Calculated properties

Calculations on Sc5CN4 (space group I4/m) with linear response in r2SCAN yield an electron-phonon interaction constant λ of 0.21.

With HSE, we obtain for ZrIBr (space group Pnnm, No. 58) a computed minimum vertical gap between the valence and conduction bands of 0.99 eV.